Computed values

Q: What does r²SCAN on HSE06 geometries give for the carbon-copper pair (C_{O}–Cu_{i}) in α-quartz silicon dioxide (charge 0, spin 1/2, about C1 symmetry, nucleus: Cu with 1 C at 1.82 Å and 1 O at 1.94 Å, part of the defect, 1.82 Å from the atom with the most spin) (remark: not checked against measurements)?
A: The e²Qq/h for ⁶³Cu is 54.1 MHz.